Computed values

NaNiF3 (Pnma) by PBE -> net magnetization 0.0 Bohr magnetons per atom [measured: NaNiF3 (phase not stated): saturation moment per atom 0.0118 μB (in a saturating field, 77 K, weak ferromagnetic moment of canted antiferromagnet)]
LiSbO<sub>3</sub> (C2/m) by r2SCAN -> Debye sound velocity 3.10 km/s, maximum sound velocity over all directions 7.16 km/s, min. single-crystal sound speed (all directions) 1.74 km/s, Z<sub>ac</sub> (polycrystalline) 27.4 MRayl, Cahill–Watson–Pohl κ<sub>L</sub>,min at room temperature 1.07 W m⁻¹ K⁻¹
TiBAsO6 (P1) by HSE06 -> theoretical minimum direct band gap 5.77 eV, volumetric mass density 3.30 g/cm3, decomposition energy (negative if stable) 45 meV per atom
AcAl<sub>2</sub>Ge<sub>2</sub> (I4/mmm) by r2SCAN -> bulk modulus B<sub>0</sub> 66 GPa
matlockite-type BiOI by optB86b-vdW -> theoretical energy gap 1.5 eV [measured: band gap 1.74 eV (matlockite, indirect)]
HgBr (I4/mmm) by r2SCAN+rVV10 -> low-frequency dielectric constant 14
Mn4O3 (P-42m) by r2SCAN -> E<sub>f</sub> -1.6 eV/atom
ThMn<sub>4</sub>As<sub>4</sub> (P2/m) by r2SCAN -> volume 24 A^3/atom
LiAlF<sub>4</sub> (I-4m2) by r2SCAN -> net magnetization 0.0 Bohr magnetons per atom
CrI<sub>2</sub> (R-3) by r2SCAN+rVV10 -> E<sub>f</sub> -0.5 eV/atom [measured: CrI2 (phase not stated): formation enthalpy -0.542 eV/atom (298 K)]
TaReB (Cmcm) by PBE -> volume 13 A^3/atom
Zr<sub>2</sub>Ni<sub>2</sub>H (Pm) by r2SCAN -> net magnetization 0.0 Bohr magnetons per atom
AcCl<sub>2</sub>F (P6<sub>3</sub>/mmc) by r2SCAN -> clamped-ion dielectric permittivity ε(∞) 2.97
Ag<sub>2</sub>V<sub>2</sub>F<sub>15</sub> (P2/m) by r2SCAN+U -> E<sub>f</sub> -2.2 eV/atom
Sr2CoTcO6 (P-1) by r2SCAN+U -> volume 12 A^3/atom
AgYSe2 (P-3m1) by PBEsol -> elastic bulk modulus 68 GPa, shear modulus G 22 GPa, elastic modulus (E) 60 GPa
NaAgIn<sub>2</sub>Te<sub>4</sub> (I-4) by r2SCAN+rVV10, from the elastic constants -> longitudinal elastic wave velocity of the polycrystalline aggregate 2.94 km/s, polycrystalline shear wave velocity v<sub>s</sub> 1.24 km/s, Debye temperature θ<sub>D</sub> calculated from elastic constants 126 K
BiMgO<sub>2</sub>Cl (P4mm) by HSE06 -> theoretical energy gap 3.4 eV
MoO<sub>2</sub>Cl<sub>2</sub> (C2/m) by PBE -> E<sub>f</sub> -1.5 eV/atom [measured: MoO2Cl2 (phase not stated): formation enthalpy -171.4 kcal/mol (298 K)]
LiTmS2 (R-3m) by HSE06 (remark: 4f moments left out) -> net magnetization 0.0 Bohr magnetons per atom
Cu<sub>3</sub>Be<sub>7</sub>B<sub>2</sub> (R3m) by PBE -> E<sub>f</sub> 0.0 eV/atom
Li<sub>7</sub>AlSi<sub>2</sub> (P2<sub>1</sub>/m) by PBE -> net magnetization 0.0 Bohr magnetons per atom
MnNiBi (F-43m) by r2SCAN -> E<sub>f</sub> -0.1 eV/atom
NbCl<sub>4</sub> (Immm) by PBE -> theoretical minimum direct band gap 1.12 eV
CaFe2P4 (I4/mmm), no spin by r2SCAN -> volume 16 A^3/atom
Ra<sub>2</sub>SrMoO<sub>6</sub> (R-3) by r2SCAN -> net magnetization 0.0 Bohr magnetons per atom
LuScS<sub>3</sub> (Fddd), ISPIN = 1 by r2SCAN -> bulk modulus B<sub>0</sub> 59 GPa
YCo<sub>2</sub>Ga<sub>3</sub> (P6/mmm), ISPIN = 1 by r2SCAN -> theoretical energy gap 0.0 eV
Th4Pa3Ru3 (Pnma) by r2SCAN -> volume 26 A^3/atom
Co3VSe4 (R3m) by r2SCAN+rVV10 -> volumetric mass density 5.58 g/cm3, decomposition energy (negative if stable) 54 meV per atom, E<sub>coh</sub> per atom 4.29 eV/atom
MnBO<sub>3</sub> (C2/c) by r2SCAN+U -> current spin polarization P (maximized over direction) 0.0 %, maximal altermagnetic spin-splitting energy 0.00 eV, average altermagnetic (AM) splitting of opposite-spin bands 0.000 eV, stabilization energy of the best altermagnetic state over the best non-altermagnetic state -20.5 meV per magnetic atom
KNaS (Fddd) by HSEsol -> net magnetization 0.0 Bohr magnetons per atom